When 3R-Gd₂CBr₂ is calculated with r2SCAN+rVV10, the volume is 24.3 Å³ per atom.